Calculated properties

formula; space group; case; functional; remark; result
NaCuO2 (sodium copper oxide); C2/m, no. 12; temperature: 300; Boltzmann equation in r2SCAN+U; -; "directionally averaged κL at room temperature (BTE, r2SCAN+U) 18.55 W/(m·K); smallest principal value of the r2SCAN+U lattice thermal conductivity tensor at room temperature 5.92 W/(m·K); maximum-to-minimum directional phonon thermal conductivity ratio at room temperature from r²SCAN+U 6.8; average frequency-normalised phonon broadening at room temperature at the r2SCAN+U level 1.8 %; off-diagonal share of the phonon thermal conductivity at room temperature in an r2SCAN+U BTE calculation 1.15 %"
V2O3F2; C2/m, no. 12; temperature: 300; Boltzmann equation in r2SCAN+U+rVV10; without scattering by spins; "directionally averaged κL at room temperature (BTE, r2SCAN+U) 5.48 W/(m·K); lattice thermal conductivity along the least conductive direction at room temperature (dispersion-corrected r2SCAN+U) 1.42 W/(m·K); r2SCAN+U Boltzmann-transport phonon thermal conductivity anisotropy factor (highest/lowest direction) at room temperature 7.49"
TlTiVO5 (thallium titanium vanadium oxide); Pna2_1, no. 33; temperature: 300; Boltzmann equation in r2SCAN+U; -; "directionally averaged κL at room temperature (BTE, r2SCAN+U) 0.82 W/(m·K); lowest directional κL at room temperature (r2SCAN+U, phonon BTE) 0.75 W/(m·K); r2SCAN+U Boltzmann-transport phonon thermal conductivity anisotropy factor (highest/lowest direction) at room temperature 1.21; average frequency-normalised phonon broadening at room temperature at the r2SCAN+U level 5.0 %; proportion of κ_lat carried by intermode tunnelling at room temperature calculated with r2SCAN+U 74 %"
BaCu2O4 (barium copper oxide); Fmmm, no. 69; temperature: 300; Boltzmann equation in r2SCAN+U; -; "directionally averaged κL at room temperature (BTE, r2SCAN+U) 13.73 W/(m·K); smallest principal value of the r2SCAN+U lattice thermal conductivity tensor at room temperature 4.08 W/(m·K); maximum-to-minimum directional phonon thermal conductivity ratio at room temperature from r²SCAN+U 7.6; average frequency-normalised phonon broadening at room temperature at the r2SCAN+U level 1.4 %; off-diagonal share of the phonon thermal conductivity at room temperature in an r2SCAN+U BTE calculation 2.47 %"
LiCuO2; C2/m; temperature: 300; Boltzmann equation in r2SCAN+U; -; "directionally averaged κL at room temperature (BTE, r2SCAN+U) 15.52 W/(m·K); smallest principal value of the r2SCAN+U lattice thermal conductivity tensor at room temperature 5.67 W/(m·K); maximum-to-minimum directional phonon thermal conductivity ratio at room temperature from r²SCAN+U 5.8; average frequency-normalised phonon broadening at room temperature at the r2SCAN+U level 3.6 %; off-diagonal share of the phonon thermal conductivity at room temperature in an r2SCAN+U BTE calculation 2.05 %"
KCoPt2O6; P-31m; temperature: 300; Boltzmann equation in r2SCAN+U; -; "directionally averaged κL at room temperature (BTE, r2SCAN+U) 20.86 W/(m·K); smallest principal value of the r2SCAN+U lattice thermal conductivity tensor at room temperature 1.24 W/(m·K); maximum-to-minimum directional phonon thermal conductivity ratio at room temperature from r²SCAN+U 24.6; average frequency-normalised phonon broadening at room temperature at the r2SCAN+U level 0.7 %; off-diagonal share of the phonon thermal conductivity at room temperature in an r2SCAN+U BTE calculation 1.00 %"
KNi2CoO6 (potassium nickel cobalt oxide); Cmcm, no. 63; temperature: 300; Boltzmann equation in r2SCAN+U; -; "directionally averaged κL at room temperature (BTE, r2SCAN+U) 36.54 W/(m·K); smallest principal value of the r2SCAN+U lattice thermal conductivity tensor at room temperature 2.01 W/(m·K); maximum-to-minimum directional phonon thermal conductivity ratio at room temperature from r²SCAN+U 28.5; average frequency-normalised phonon broadening at room temperature at the r2SCAN+U level 0.6 %; off-diagonal share of the phonon thermal conductivity at room temperature in an r2SCAN+U BTE calculation 1.40 %"
RbNi2CoO6 (rubidium nickel cobalt oxide); C2/m, no. 12; temperature: 300; Boltzmann equation in r2SCAN+U; -; "directionally averaged κL at room temperature (BTE, r2SCAN+U) 43.01 W/(m·K); smallest principal value of the r2SCAN+U lattice thermal conductivity tensor at room temperature 1.79 W/(m·K); maximum-to-minimum directional phonon thermal conductivity ratio at room temperature from r²SCAN+U 38.0; average frequency-normalised phonon broadening at room temperature at the r2SCAN+U level 0.6 %; off-diagonal share of the phonon thermal conductivity at room temperature in an r2SCAN+U BTE calculation 0.95 %"
Ag7Mg3Co7Pt3Au6O26; R3, no. 146; temperature: 300, grain: 50; Boltzmann equation in r2SCAN+U; -; "directionally averaged κL at room temperature (BTE, r2SCAN+U) 11.89 W/(m·K); lowest directional κL at room temperature (r2SCAN+U, phonon BTE) 10.39 W/(m·K); r2SCAN+U Boltzmann-transport phonon thermal conductivity anisotropy factor (highest/lowest direction) at room temperature 1.43; mean relative phonon linewidth at room temperature (BTE, r2SCAN+U) 0.55 %; average lattice thermal conductivity at room temperature for a grain size of 50 nm (r2SCAN+U) 4.3 W/(m·K)"
Cs2Ni2W3O12; P213; temperature: 300; Boltzmann equation in r2SCAN+U; without scattering by spins; "directionally averaged κL at room temperature (BTE, r2SCAN+U) 0.78 W/(m·K); lowest directional κL at room temperature (r2SCAN+U, phonon BTE) 0.78 W/(m·K); r2SCAN+U Boltzmann-transport phonon thermal conductivity anisotropy factor (highest/lowest direction) at room temperature 1.00"
KCuO2 (potassium copper oxide); Cmcm, no. 63; temperature: 300; Boltzmann equation in r2SCAN+U; -; "directionally averaged κL at room temperature (BTE, r2SCAN+U) 6.23 W/(m·K); smallest principal value of the r2SCAN+U lattice thermal conductivity tensor at room temperature 2.08 W/(m·K); maximum-to-minimum directional phonon thermal conductivity ratio at room temperature from r²SCAN+U 6.4; average frequency-normalised phonon broadening at room temperature at the r2SCAN+U level 2.5 %; off-diagonal share of the phonon thermal conductivity at room temperature in an r2SCAN+U BTE calculation 4.11 %"